{"compound": "am-InGaZnO4", "system": "O atom (bonded to 2 In, 1 Ga and 1 Zn; 1.85 Å from the defect) at interstitial H (charge +1; as a hydroxyl; nearest metals Zn at 2.2 Å, In at 2.6 Å, Ga at 2.7 Å, In at 2.8 Å and Ga at 2.9 Å)", "method": "r²SCAN", "remark": "not checked against measurements; a learned potential made the glass; without the cell's charged background, about 0.2 eV higher per unit of positive charge; with the core hole its sign may differ", "initial-state O 1s binding-energy shift (relative to its element's mean in the defect-free film) [eV]": 0.08, "initial-state O 1s binding-energy shift (relative to the same atom without the defect) [eV]": -0.13}